Calculated properties

Ba3InRh2O9 [No. 194]; DFT (r2SCAN); V/N: 14.1 Å³/atom
Na3NpS4 [No. 13]; DFT (r2SCAN); avg. Bader vol. (Na): 9.4 Å³; avg. Bader vol. (Np): 18.2 Å³; avg. Bader vol. (S): 33.7 Å³
Nb5S8 [No. 12]; hybrid DFT (HSE06); maximum absolute site-projected moment within Nb spheres: 0.89 μ_B
Cu3Si (tricopper silicide) [No. 12]; DFT (r2SCAN); colour parameter L*: 84; CIELAB red-green coordinate a*: 1; CIE b*: 0.00; CIE 1976 a,b chroma: 1
OsOF3 [Cmcm]; r²SCAN+rVV10; principal EFG component V_zz at the O site: 8.39 ×10²¹ V/m²; (V_xx − V_yy)/V_zz at the O site: 0.41; magnitude of C_Q(O): 5.19 MHz; highest ν_NQR(O): 1.51 MHz
C12H9BrN2O2S [No. 2]; r²SCAN+rVV10; principal EFG component V_zz at the S site: 4.15 ×10²¹ V/m²; (V_xx − V_yy)/V_zz at the S site: 0.54; magnitude of C_Q(S): 6.96 MHz; highest ν_NQR(S): 3.65 MHz; principal EFG component V_zz at the Br site: 73.4 ×10²¹ V/m²; (V_xx − V_yy)/V_zz at the Br site: 0.09
C6H18N8O6S2 [P-1]; r²SCAN+rVV10; nitrogen 2p occupation number per atom: 3.8; DOS-weighted average of E − E_VBM over occupied N 2p states: -5.63 eV; sulfur 3p occupation number per atom: 4.4; DOS-weighted average of E − E_VBM over occupied S 3p states: -1.02 eV
K2SrP2O7 [No. 14]; r²SCAN shifted to the HSE06 gap; E_onset (direct absorption, α = 1/μm): 7.78 eV; calculated absorption edge offset above E_g: 1.08 eV; E_onset (direct absorption, α = 10/μm): 8.62 eV; 589 nm absorption coefficient due to k-conserving transitions: 0.00 per μm; ideal PCE at 0.5 μm absorber thickness (direct transitions only): 0.0 %
Hg2AsF6 [C2/m]; r²SCAN+rVV10; interband part of Im ε(ω) at a photon energy of 0.5 eV: 0.00; interband part of Im ε(ω) at a photon energy of 0.75 eV: 0.00; interband part of Im ε(ω) at a photon energy of 1 eV: 0.00; interband part of Im ε(ω) at a photon energy of 1.25 eV: 0.00; interband part of Im ε(ω) at a photon energy of 1.5 eV: 0.00; interband part of Im ε(ω) at a photon energy of 2 eV: 0.00
NbPd9Au2 [No. 123]; DFT (r2SCAN); average partial charge on niobium by Bader partitioning: 1.58 e; average partial charge on palladium by Bader partitioning: -0.13 e; average partial charge on gold by Bader partitioning: -0.18 e
LaMnRhP2 [No. 119]; DFT (r2SCAN); unscreened plasma frequency: 1.63 eV; r.m.s. Fermi speed: 1.85 ×10⁵ m/s; electrical resistivity times electron MFP: 37.5 ×10⁻¹⁶ Ω m²; minimum plasma frequency: 1.51 eV; highest plasma frequency ω_p in any direction: 1.85 eV; figure of merit ρλ along the optimal transport axis: 31.5 ×10⁻¹⁶ Ω m²
V5As4 [No. 87]; DFT (r2SCAN); largest spin magnetic moment in an atom-centered sphere: 0.46 μ_B
La2Mg4PdCu [Amm2]; DFT (r2SCAN); interband part of Im ε(ω) at a photon energy of 0.5 eV: 65; interband part of Im ε(ω) at a photon energy of 0.75 eV: 48; interband part of Im ε(ω) at a photon energy of 1 eV: 33; interband part of Im ε(ω) at a photon energy of 1.25 eV: 29; interband part of Im ε(ω) at a photon energy of 1.5 eV: 31; interband part of Im ε(ω) at a photon energy of 2 eV: 21
In4B6O15 [R3]; hybrid DFT (HSE06); calculated VBM–CBM gap: 5.19 eV
BaHf2CuAs4 [No. 63]; DFT (r2SCAN); density of states at the Fermi level: 0.31 per eV per atom
K3In2I5 [No. 12]; r²SCAN+rVV10; enthalpy of formation: -1.19 eV/atom
MnPd5Au2 [Pbam]; r²SCAN + spin-orbit coupling; magneto-crystalline anisotropy energy density K_MCA: 0.45 MJ/m³; magnetocrystalline anisotropy (MCA): 0.35 meV per magnetic atom
Ca2BiSb [No. 160]; r²SCAN+rVV10; optical reflectivity R at 450 nm: 39 %; optical reflectivity R at 550 nm: 40 %; optical reflectivity R at 633 nm: 40 %; optical reflectivity R at 650 nm: 39 %
Y2Pt6B [No. 164]; DFT (r2SCAN); interband part of Im ε(ω) at a photon energy of 0.5 eV: 11; interband part of Im ε(ω) at a photon energy of 0.75 eV: 29; interband part of Im ε(ω) at a photon energy of 1 eV: 29; interband part of Im ε(ω) at a photon energy of 1.25 eV: 23; interband part of Im ε(ω) at a photon energy of 1.5 eV: 25; interband part of Im ε(ω) at a photon energy of 2 eV: 20
Nb2O3 [C2/c]; DFT (r2SCAN); ε_1 at 633 nm: 13; Im(ε) at 633 nm: 6.9
CuNi2(PO4)2 [No. 2]; r²SCAN+U shifted to the HSE06 gap; E_onset (direct absorption, α = 1/μm): 4.03 eV; calculated absorption edge offset above E_g: 0.13 eV; E_onset (direct absorption, α = 10/μm): 4.30 eV; 589 nm absorption coefficient due to k-conserving transitions: 0.00 per μm; ideal PCE at 0.5 μm absorber thickness (direct transitions only): 0.0 %
YIr3P [No. 107]; DFT (r2SCAN); reflection dip wavelength λ_dip: 510 nm; dip reflectivity R_dip: 50 %
SrCaPdAl [No. 160]; r²SCAN+rVV10; unscreened plasma frequency: 4.19 eV; r.m.s. Fermi speed: 5.47 ×10⁵ m/s; electrical resistivity times electron MFP: 16.6 ×10⁻¹⁶ Ω m²; minimum plasma frequency: 3.70 eV; highest plasma frequency ω_p in any direction: 4.42 eV; figure of merit ρλ along the optimal transport axis: 15.5 ×10⁻¹⁶ Ω m²
ScIrGa4 [No. 63], 193Ir nuclear gamma resonance (NGR) spectrum; DFT (r2SCAN); δ(Ir) relative to metallic Ir: 0.49 mm/s
ZrTi2Fe3 [P4/mmm]; DFT (r2SCAN); interband part of Im ε(ω) at a photon energy of 3 eV: 19; interband part of Im ε(ω) at a photon energy of 5 eV: 8.9
Ir4Sn3Si [No. 6]; DFT (r2SCAN); principal EFG component V_zz at the Si site: 2.30 ×10²¹ V/m²; (V_xx − V_yy)/V_zz at the Si site: 0.50
BiIn3Te4 [No. 71]; r²SCAN+rVV10; unscreened intraband plasma energy: 4.97 eV; minimum unscreened plasma energy over polarizations: 4.77 eV; solar absorptance α_s (opaque): 38 %; luminous transmittance T_lum for a 10 nm thin film: 21 %; average interband dielectric loss factor ε″ over the 800–2500 nm band: 26
Ru2HfSi [Fm-3m]; DFT (r2SCAN); V/N: 14.5 Å³/atom
Cs6ZnFeO5 [Cm]; r²SCAN+U+rVV10; cesium 5p occupation number per atom: 5.9; DOS-weighted average of E − E_VBM over occupied Cs 5p states: -8.88 eV; zinc 3d occupation number per atom: 9.9; DOS-weighted average of E − E_VBM over occupied Zn 3d states: -5.63 eV; iron 3d occupation number per atom: 6.1; DOS-weighted average of E − E_VBM over occupied Fe 3d states: -3.25 eV
MgZr2 [R-3m]; DFT (r2SCAN); interband part of Im ε(ω) at a photon energy of 3 eV: 15; interband part of Im ε(ω) at a photon energy of 5 eV: 6.6
C19H13BrO2 [P21]; r²SCAN+rVV10; principal EFG component V_zz at the Br site: 75.7 ×10²¹ V/m²; (V_xx − V_yy)/V_zz at the Br site: 0.06; magnitude of C_Q(Br): 565 MHz; highest ν_NQR(Br): 283 MHz
La2Ni2SbAs [P-6m2]; DFT (r2SCAN); interband part of Im ε(ω) at a photon energy of 0.5 eV: 13; interband part of Im ε(ω) at a photon energy of 0.75 eV: 18; interband part of Im ε(ω) at a photon energy of 1 eV: 24; interband part of Im ε(ω) at a photon energy of 1.25 eV: 19; interband part of Im ε(ω) at a photon energy of 1.5 eV: 15; interband part of Im ε(ω) at a photon energy of 2 eV: 16